DFT results

N12 run on monoclinic Mg3Sc2SiO8 (Cm, no. 8), neutral Mg vacancy (site 2 of 3), 28-atom cell, from the pure elements (remark: doubtful: it includes the strain energy of another functional's geometry) finished: energy of formation = 8.44 eV
r²SCAN run on trigonal ordered GaP0.5Sb0.5 (P3m1, no. 156), substitutional Sn impurity at the Sb site (site 2 of 2), 1 in 8 (remark: doubtful) finished: substitutional energy = 0.63 eV
r²SCAN+D3(BJ) run on monoclinic NbPt2Pd6 (C2/m, no. 12) finished: density of states within about 0.2 eV of the Fermi energy = 0.775 states/eV per atom
GGA-PBEsol run on tetragonal SrNi2Si2 (I4/mmm, no. 139), neutral Sr vacancy, 25-atom cell finished: density of states within about 0.4 eV of the Fermi energy = 0.622 states/eV per atom
DFT-LDA run on monoclinic Hf6C3N2O (100) (C2/m, no. 12), 20.5 Å film finished: E_vac − E_F = 2.90 eV
HSEsol run on Y2GeCl2, substitutional Br impurity at the Cl site in a sheet, 1 in 14 finished: calculated max. energy gap near E_F = 0.492 eV, calculated gap between the highest occupied and lowest unoccupied levels = 0.492 eV
MS-PBEl run on Mg11MnB4N12 (I4/mmm), middle pair finished: total spin magnetic moment of the cell = 10 μ_B, largest local spin magnetic moment μ_spin = 4.283 μ_B
HSE run on Hf6PtAl2 (P-62m), Cd substituting for Al, 1 in 6 finished: density of states within about 0.4 eV of the Fermi energy = 0.658 states/eV per atom
r²SCAN+D3(BJ)-ATM run on triclinic CaGe2O5, substitutional C impurity at the O site (site 4 of 5), 5% C finished: total spin magnetic moment of the cell = 2 μ_B, largest local spin magnetic moment μ_spin = 1.066 μ_B
DFT-LDA run on monoclinic In3GaAlAsSb4 (Pm, no. 6) (remark: doubtful: it includes the strain energy of another functional's geometry) finished: alloy formation enthalpy from the R3m parent compounds In4AlAsSb4 and Ga4AlAsSb4 = 14.32 meV atom⁻¹
BEEF-vdW run on rhombohedral Ti2InS (R3m, no. 160) (remark: doubtful: it includes the strain energy of another functional's geometry) finished: E_form = -0.73 eV per atom
MACE-MPA-0+D3(BJ) (machine-learned potential) run on orthorhombic In2Ga3Al2Sb7 (Imm2, no. 44), neutral Al interstitial, 28-atom cell, from the pure elements finished: energy of formation = 1.53 eV
GGA-PBEsol run on monoclinic SnGe11 (Cm, no. 8), substitutional Bi impurity at the Sn site, 1 in 4 finished: density of states within about 0.4 eV of the Fermi energy = 0.145 states/eV per atom
r²SCAN+D3(BJ)-ATM+SOC run on Nb4ZnSnC2 (P-6m2), Cd substituting for Zn, 1 in 4 finished: density of states within about 0.4 eV of the Fermi energy = 0.470 states/eV per atom
HISS run on K2Pb2AsSb (P3m1), (11-20) surface, 4.4 Å film finished: calculated energy band gap = 1.15 eV
r²SCAN run on tetragonal Bi2O2Se (bismuth oxyselenide) (I4/mmm, no. 139), substitutional Cd impurity at the Bi site, 1 in 10 finished: substitutional energy = 0.65 eV